DFT results

DFT (r2SCAN) run on La3Rh4In4 [Immm] finished: interband ε2 (3 eV) = 13, interband ε2 (5 eV) = 5.9
DFT (r2SCAN) run on LaAgSn₂ [Cmcm] finished: interband ε2 (0.5 eV) = 67, interband ε2 (0.75 eV) = 49, interband ε2 (1 eV) = 31, interband ε2 (1.25 eV) = 23, interband ε2 (1.5 eV) = 21, interband ε2 (2 eV) = 20
DFT (r2SCAN) run on Sr₂PdSn₂ [C2/m] finished: interband ε2 (3 eV) = 7.5, interband ε2 (5 eV) = 5.1
DFT (r2SCAN) run on Ba₂SrPt₂ [C2/m] finished: interband ε2 (0.5 eV) = 30, interband ε2 (0.75 eV) = 28, interband ε2 (1 eV) = 18, interband ε2 (1.25 eV) = 12, interband ε2 (1.5 eV) = 9.3, interband ε2 (2 eV) = 8.4
DFT (r2SCAN) run on ordered In₀.₂₅Ga₀.₇₅ [P6₃/mmc] finished: interband ε2 (3 eV) = 3.4, interband ε2 (5 eV) = 0.87
DFT (r2SCAN) run on TiRuRh₆ [P4/mmm] finished: interband ε2 (3 eV) = 23, interband ε2 (5 eV) = 5.7
DFT (r2SCAN) run on SrPd₂Si₂ [P4/nmm] finished: interband ε2 (0.5 eV) = 45, interband ε2 (0.75 eV) = 56, interband ε2 (1 eV) = 37, interband ε2 (1.25 eV) = 26, interband ε2 (1.5 eV) = 20, interband ε2 (2 eV) = 9.2
DFT (r2SCAN) run on CaSn4 [Cmcm] finished: interband ε2 (3 eV) = 10, interband ε2 (5 eV) = 4.5
DFT (r2SCAN) run on Zr₃Ir₂CuZnGa₂ [Amm2] finished: interband ε2 (0.5 eV) = 39, interband ε2 (0.75 eV) = 33, interband ε2 (1 eV) = 30, interband ε2 (1.25 eV) = 39, interband ε2 (1.5 eV) = 36, interband ε2 (2 eV) = 23
DFT (r2SCAN) run on Ca₃Ni₇Ga₂ [R-3m] finished: interband ε2 (0.5 eV) = 99, interband ε2 (0.75 eV) = 62, interband ε2 (1 eV) = 48, interband ε2 (1.25 eV) = 32, interband ε2 (1.5 eV) = 21, interband ε2 (2 eV) = 15
DFT (r2SCAN) run on Ti₄As₃ [I-43d] finished: interband ε2 (3 eV) = 11, interband ε2 (5 eV) = 10
DFT (r2SCAN) run on Li₂Ca₇TlN₂ [Cmmm] finished: interband ε2 (3 eV) = 4.4, interband ε2 (5 eV) = 3.4